PBE+D3(BJ) gives a neutral Se vacancy defect (v_Se) in skippenite (Bi2Se2Te) [R-3m, no. 166] (35-atom supercell, elemental reference states) an E_f of 1.70 eV.

r2SCAN+rVV10 gives neutral Nb on the Ta site (Nb_Ta) in ordered Ta0.5Nb0.5Co3 [P4/mmm, no. 123] (32-atom supercell, elemental reference states) (remark: doubtful: it includes the strain energy of another functional's geometry) an E_f of 0.41 eV.

SevenNet-0 (machine-learned potential) predicts that a neutral I interstitial in matlockite-type BaFI [P4/nmm] (24-atom cell, from the pure elements) (remark: doubtful: it relaxed to a cell whose proportions differ from the given one's by over 8%) has an E_f of 1.43 eV.

SevenNet-0 (machine-learned potential) predicts that a neutral Sn vacancy (next to 4 Ge) in Sn2Ge5Si [P3m1] (32-atom cell, from the pure elements) has an E_f of 1.12 eV.

PBEsol predicts that a neutral O vacancy defect (v_O) (next to 1 Ge) in Sn2GeSiO8 [C2, no. 5] (24-atom supercell, elemental reference states) (remark: doubtful: it relaxed to a cell whose proportions differ from the given one's by over 8%) has an E_f of 3.46 eV.

PET-OMAD-S (machine-learned potential) predicts that neutral S on the Se site (S_Se) in Sn2Pb2S3Se [P1, no. 1] (32-atom supercell, elemental reference states) has an E_f of -0.05 eV.

rVV10 predicts that a neutral Te vacancy defect (v_Te) (site 7 of 7) in Mo3WSeTe7 [P3m1, no. 156] (36-atom supercell, elemental reference states) has an E_f of 2.43 eV.

PET-MAD-S 1.6 (machine-learned potential) gives a neutral Ta-on-Ag antisite in AgTaS3 [Cmcm] (30-atom cell, from the pure elements) (remark: doubtful) an E_f of 1.23 eV.

MACE-MPA-0 (machine-learned potential) predicts that a neutral W vacancy defect (v_W) (site 1 of 7) in W7TaN8 [Pm, no. 6] (32-atom supercell, elemental reference states) has an E_f of -0.46 eV.

r²SCAN predicts that a neutral Ti vacancy defect (v_Ti) (site 1 of 2) in NbTi2HfSi8 [Pm, no. 6] (24-atom supercell, elemental reference states) has an E_f of 2.54 eV.

PBEsol gives a neutral Ga vacancy (next to 4 P) in Ga3P2As [I-4m2] (30-atom cell, from the pure elements) an E_f of 4.20 eV.

PBEsol predicts that a neutral Si vacancy defect (v_Si) (site 2 of 5) in MoW2GeSi5 [I4mm, no. 107] (36-atom supercell, elemental reference states) has an E_f of 2.20 eV.

PBE gives a neutral Au vacancy (next to 4 Au and 8 Pt) in Pt5Au3 [I4/mmm] (32-atom cell, Au-rich) an E_f of 0.58 eV.

PBEsol gives a neutral Mo vacancy defect (v_Mo) in MoPtO4 [Cmmm, no. 65] (24-atom supercell, elemental reference states) an E_f of 4.18 eV.

PBE gives neutral interstitial O (O_i) in SnGe2SiO8 [C2/m, no. 12] (36-atom supercell, elemental reference states) (remark: doubtful: it includes the strain energy of another functional's geometry) an E_f of 2.74 eV.

PBE gives a neutral Cd vacancy (next to 3 S and 3 Se) in Cd2Sn2SSe3 [R3m] (32-atom cell, from the pure elements) (remark: doubtful: it includes the strain energy of another functional's geometry) an E_f of 0.32 eV.

r²SCAN predicts that a neutral Te-on-Sn antisite in rock-salt SnTe [Fm-3m] (32-atom cell, Sn-rich) (remark: doubtful) has an E_f of 1.42 eV.

PBEsol gives a neutral Ca vacancy defect (v_Ca) in Pd3Ca2Ge [R-3m, no. 166] (24-atom supercell, elemental reference states) an E_f of 1.66 eV.

PBE predicts that a neutral C vacancy defect (v_C) (site 3 of 5) in WTa3HfC5 [Cm, no. 8] (30-atom supercell, elemental reference states) has an E_f of 0.40 eV.

PBE gives neutral Ni on the Al site (Ni_Al) in Al2NiRu [P4/mmm, no. 123] (32-atom supercell, elemental reference states) (remark: doubtful: it includes the strain energy of another functional's geometry) an E_f of 1.57 eV.

optB88-vdW predicts that neutral Ga on the Al site (Ga_Al) (site 1 of 3) in AlGaNAs [P3m1, no. 156] (36-atom supercell, elemental reference states) (remark: doubtful: it includes the strain energy of another functional's geometry) has an E_f of 0.74 eV.

PBEsol predicts that neutral Ga on the Cu site (Ga_Cu) in chalcopyrite copper gallium selenide (32-atom supercell, elemental reference states) has an E_f of 1.53 eV.

LDA gives neutral interstitial Li (Li_i) in calcite-type gallium borate (40-atom supercell, elemental reference states) (remark: doubtful: it includes the strain energy of another functional's geometry) an E_f of 1.16 eV.

optB88-vdW predicts that neutral interstitial H (H_i) in AlZr2N MAX phase (32-atom supercell, elemental reference states) (remark: doubtful: it includes the strain energy of another functional's geometry) has an E_f of -0.13 eV.